First-principles data

1. ruthenium aluminide in Pm-3m, no. 221, Al-site Ta (TaAl): r2SCAN + defect scattering theory (remark: not checked against measurements) dilute-limit defect resistivity per at.% 3.86 μΩ cm per at.%
2. silver in Fm-3m, no. 225, F on a lattice site (FAg): RPBE + defect scattering theory dilute-limit defect resistivity per at.% 4.61 μΩ cm per at.%
3. zirconium disilicide in Cmcm, no. 63, F in an interstitial position (F(i)): RPBE + defect scattering theory (remark: not checked against measurements; a host atom left its site as it relaxed) Tr(Δρ0)/(3c) (c → 0) 28.8 μΩ cm per at.%
4. CoSi in P213, Al on Si's site: RPBE + defect scattering theory (remark: not checked against measurements; only the initial slope, as a whole at.% may add far less; may not be converged with the cell's size) dilute-limit defect resistivity per at.% 50.6 μΩ cm per at.%
5. AlIr in Pm-3m, no. 221, N substituting for Al in an off-center position: LAK + defect scattering theory (remark: not checked against measurements) dilute-limit defect resistivity per at.% 41.3 μΩ cm per at.%
6. zirconium trialuminide in I4/mmm, no. 139, Zr-site Mg (MgZr), D0₂₃ structure: PBEsol + defect scattering theory (remark: not checked against measurements) Tr(Δρ0)/(3c) (c → 0) 32.7 μΩ cm per at.%
7. vanadium disilicide in P6222, no. 180, Si-site P (P(Si)): RPBE + defect scattering theory (remark: not checked against measurements; only the initial slope, as a whole at.% may add far less) Tr(Δρ0)/(3c) (c → 0) 6.20 μΩ cm per at.%
8. aluminum in Fm-3m, no. 225, Ar on a lattice site (ArAl): r2SCAN + defect scattering theory dilute-limit defect resistivity per at.% 4.53 μΩ cm per at.%
9. cobalt disilicide in Fm-3m, no. 225, Si-site S (SSi): PBEsol + defect scattering theory (remark: not checked against measurements) dilute-limit defect resistivity per at.% 2.62 μΩ cm per at.%
10. titanium disilicide in Fddd, no. 70, Ti-site Rh (RhTi), a < b < c: PBEsol + defect scattering theory (remark: not checked against measurements) Tr(Δρ0)/(3c) (c → 0) 32.2 μΩ cm per at.%
11. niobium disilicide in P6222, no. 180, Si-site Al (AlSi): PBEsol + defect scattering theory (remark: not checked against measurements) Tr(Δρ0)/(3c) (c → 0) 5.76 μΩ cm per at.%
12. molybdenum disilicide in I4/mmm, no. 139, Si-site F (FSi): LAK + defect scattering theory (remark: not checked against measurements; only the initial slope, as a whole at.% may add far less; may not be converged with the cell's size) Tr(Δρ0)/(3c) (c → 0) 357 μΩ cm per at.%